Calculated properties

sinoite (disilicon dinitride oxide), O_N–C_N, charge +1, spin 1/2, about C1 symmetry, nucleus: N with 3 Si at 1.69 to 1.74 Å, 2.82 Å from the atom with the most spin | r2SCAN on HSE06 geometries | ¹⁴N NQCC -2.04 MHz | net unpaired spin inside the atomic Voronoi polyhedron 0.036 electrons
wet-etch step in which aqueous HF₂⁻ breaks the Zr-O bond of the ZrO₂ cluster model Zr(OH)F₂-OZr(OH)₃, pathway with the entering group first bound to the metal, at 1 M etchant with 3 more explicit waters | ωB97M-V/C-PCM//B3LYP-D4 (remark: this method missed its lab check; includes the metal's uptake of water; the metal may hold too few waters; forms with a further bridge, which can be much lower, were left out) | complexation free energy at 25 °C (reactant complex minus separated reactants) -115.3 kJ mol⁻¹ | Gibbs energy of activation for TS1 measured from the separated reactants (Zr-F formation and H transfer, 25 °C) -115.2 kJ mol⁻¹ | G(first intermediate) − G(separated reactants) at 25 °C (intermediate with the bond intact and a new non-water group on the metal) -194.7 kJ mol⁻¹ | Gibbs energy of the second transition state relative to the separated reactants (Zr-F forms, Zr-O breaks and H transfer, 25 °C) -168.7 kJ/mol | ΔG(IM2) relative to isolated reactants (bond unbroken, new metal-bound group other than H₂O, T = 25 °C) -227.8 kJ mol⁻¹ | G_rel of the 3rd TS (Zr-O bond-breaking step, T = 25 °C, zero at isolated reactants) -186.6 kJ mol⁻¹
precursor complex in the gas-phase ligand metathesis of WBr₅ with SiH₃N(CH₃)₂ yielding W(N(CH₃)₂)Br₄ and SiH₃Br, in the doublet electronic state | PBE0-D3(BJ)//ωB97X-D3(BJ) (remark: not checked against measurements; strong spin-orbit coupling is left out) | ΔH(298 K) relative to separated reactants -65.5 kJ mol⁻¹
a-Si₃N₄ with 4.3 NH₂/nm² and 4.3 NH/nm², etch step (*N)2(*NH)Si(NH2) + HF(g) + HF(g) → (*N)(*NH)SiF(NH2) + *NH + HF(g) (HF breaking the Si-N back bond (to *N), with a second HF as the proton's relay), scission of the 1.81 Å bond at the Si with starting Si-N bonds of 1.71, 1.71, 1.81 and 1.85 Å, in-plane cell area 1.16 nm² | transition-state theory on HSE06-D3(BJ)//r2SCAN+rVV10 (remark: r2SCAN+rVV10 missed its lab check on barriers; a higher saddle may lie on the way; a proton is already shared or passed in the adsorbed state; its edge-sharing tetrahedra may be unusually reactive; one patch of a glass that a learned potential made; one site of one small amorphous model; the surface is metastable, as it has a lower form) | log10(k/s⁻¹) for barrier crossing from the adsorbed state at 25 °C -16.4 | log10(k/s⁻¹) for barrier crossing from the adsorbed state at 250 °C -4.0 | log10(k/s⁻¹) for barrier crossing from the adsorbed state at 600 °C 2.6